Simulation summary

Calculations on the reaction AlF3* → AlF2* + F* on Al-terminated NiAl(100) with r2SCAN+rVV10//rev-vdW-DF2 (remark: the same calculation in rev-vdW-DF2 missed its lab check) yield an activation energy (Ea) relative to the adsorbed reactant state of 0.59 eV and a TS energy vs. gas-phase reactant of -2.52 eV.
With rev-vdW-DF2, we obtain for the surface reaction SiHCl3_ad → SiCl3_ad + H_ad on Si-terminated WSi2(112) (tetragonal phase) in the presence of 14.5 coadsorbed F per nm² (A = 1.24 nm²) (remark: this method missed its lab check on clean surfaces' barriers; the surface itself rearranges; the layer rearranges into a lower form than its reference; the layer has a lower arrangement that the search missed; counts from the reactant's rearranged layer; may include a further rebuilding of the surface; the barrier may be too low, as DFT didn't follow the whole path) an activation energy (Ea) relative to the adsorbed reactant state of 1.75 eV.
With RPBE//rev-vdW-DF2, we obtain for the reaction Ir(CH2CHCH2)2* → Ir(CH2CHCH2)(CH2CHCH)* + H* on Ir(100) an activation energy (Ea) relative to the adsorbed reactant state of 0.38 eV.
With r2SCAN+rVV10//rev-vdW-DF2, we obtain for the reaction H2O2* → OOH* + H* on Mo(110) precovered with 4.5 N(CH3)2 per nm² (1.12 nm² cell) (remark: the same calculation in rev-vdW-DF2 missed its lab check on clean surfaces' barriers; the path may rise further; only an estimate, as no saddle converged; further bonds break past the saddle) an activation energy (Ea) relative to the adsorbed reactant state of 0.15 eV, a reverse reaction barrier with respect to separately adsorbed products of 0.51 eV and a TS energy vs. gas-phase reactant of -0.28 eV.
Calculations on the surface reaction CH3CH2I_ads → C2H5_ads + I_ads on Ru(0001) with 5.9 × 10¹⁴ cm⁻² of preadsorbed CH3 (A = 1.02 nm²) with r2SCAN+rVV10//rev-vdW-DF2 (remark: the same calculation in rev-vdW-DF2 missed its lab check on clean surfaces' barriers) yield an activation energy (Ea) relative to the adsorbed reactant state of 0.02 eV, a reverse reaction barrier with respect to separately adsorbed products of 1.77 eV and a difference in gas-referenced transition-state energy between the covered and clean surfaces (covered − clean) of 0.64 eV.
With r2SCAN+rVV10//rev-vdW-DF2, we obtain for the reaction Cu(Cp)* → Cu(cyclo[CCHCHCHCH])* + H* on Al/Cu-terminated η2-CuAl(001) (axes b < c < a) (remark: the same calculation in rev-vdW-DF2 missed its lab check) an activation energy (Ea) relative to the adsorbed reactant state of 1.50 eV.
With r2SCAN+rVV10//rev-vdW-DF2, we obtain for SiHCl* dissociation to SiH* + Cl* at the (100) surface of rhodium (remark: the same calculation in rev-vdW-DF2 missed its lab check; the saddle is mainly another motion than the bond's breaking) an activation energy (Ea) relative to the adsorbed reactant state of 0.00 eV.
Calculations on the reaction Ti(N(CH3)2)3(Cp)* → Ti(N(CH3)2)3* + (Cp)* on Si-terminated C54-TiSi2(111) precovered with 8.8 Si per nm² (A = 1.82 nm²) with r2SCAN+rVV10//rev-vdW-DF2 (remark: the same calculation in rev-vdW-DF2 missed its lab check on clean surfaces' barriers; the search may have missed a lower arrangement of the layer) yield an activation energy (Ea) relative to the adsorbed reactant state of 1.56 eV, a TS energy vs. gas-phase reactant of -0.06 eV and a difference in gas-referenced transition-state energy between the covered and clean surfaces (covered − clean) of 0.02 eV.
With RPBE//rev-vdW-DF2, we obtain for AlH(CH3)2F(a) → AlH(CH3)2(a) + F(a) on RuAl(110)-Al/Ru (remark: the barrier may be too low, as DFT didn't follow the whole path) an activation energy (Ea) relative to the adsorbed reactant state of 0.76 eV.
Calculations on the HfSi(210) surface reaction CH2OH* → CHOH* + H* (Si-terminated slab, cell edges b < c < a) with rev-vdW-DF2 (remark: this method missed its lab check) yield an activation energy (Ea) relative to the adsorbed reactant state of 0.80 eV.
Calculations on the reaction Ta(CH3)(NH)Cl2* → Ta(CH3)Cl2* + NH* on N-terminated ε-TaN(10-11) with r2SCAN+rVV10//rev-vdW-DF2 (remark: the same calculation in rev-vdW-DF2 missed its lab check; the saddle has no imaginary mode on a rigid slab; the barrier may be far too high, as the path may not begin at the reactant's lowest pose) yield an activation energy (Ea) relative to the adsorbed reactant state of 0.78 eV.
Calculations on SiH2I2(ads) → SiH2I(ads) + I(ads) on tetragonal MoSi2(110) (Mo/Si termination) with RPBE//rev-vdW-DF2 (remark: it probably has a faster way to split; further bonds break past the saddle) yield an activation energy (Ea) relative to the adsorbed reactant state of 0.18 eV and a TS energy vs. gas-phase reactant of -1.24 eV.